First-principles data

Formula; Symmetry; System; Theory; Average hole effective mass (G0W0) [m0]
Ga2TeSe; P63mc; start: r²SCAN, carriers: holes; G₀W₀@r2SCAN, with spin-orbit coupling where it matters, averaged at 300 K, over all directions; 0.26